Calculated properties

## HfCsCl3 (P6_3/mmc, hexagonal)
MACE-MPA-0 (machine-learned potential) results
remark: without LO-TO splitting
highest zone-center phonon: 235 cm⁻¹

## Sn2TaS2Se4 (C2/m, monoclinic), +0.75% shear strain between [010] and [100]
TASK results
density of states within about 0.2 eV of the Fermi level: 0.161 states/eV per atom

## AgPt3Hf4 (Pm, monoclinic)
HSE06 hybrid DFT results
computed band gap: 0.00 eV

## Cu3AgTiTe4 (I222), -0.8% biaxial strain in the (001) plane
HSE06 hybrid DFT results
computed band gap: 1.48 eV

## Cu2Ir3 (R-3m, rhombohedral)
r2SCAN meta-GGA results
density of states within about 0.2 eV of the Fermi level: 0.898 states/eV per atom

## ReMoTiTe6 (Cm, monoclinic)
r²SCAN+rVV10 results
volume: 26.1 Å³ per atom

## Fe4UC4 (I4/m, tetragonal)
SevenNet-l3i5 (machine-learned potential) results
remark: doubtful: the cell is unstable against strain in DFT
shear modulus (Hill average): 66.00 GPa
Young's modulus (Hill average): 174.7 GPa
elastic constant C11: 244.8 GPa
elastic constant C12: 104.8 GPa
elastic constant C13: 122.8 GPa
elastic constant C33: 313.0 GPa

## elemental chlorine (I4/m, tetragonal)
HSE06+D3 results
lattice constant a: 12.00 Å
lattice constant c: 4.031 Å

## Cd3BeTe3S (R3m, rhombohedral)
TASK results
electron effective mass: 0.19 electron masses

## Ti2W3 (R-3m)
r2SCAN meta-GGA results
computed band gap: 0.00 eV

## FeIr4In3 (P4/mmm), -2.4% biaxial strain in the (001) plane
PBEsol+DMFT results
largest lasting moment of a d shell in the paramagnet: 2.815 μB
largest instantaneous moment of a d shell: 2.985 μB

## GeTa2Se4 (C2/m, monoclinic)
r2SCAN meta-GGA results
formation energy: -0.64 eV per atom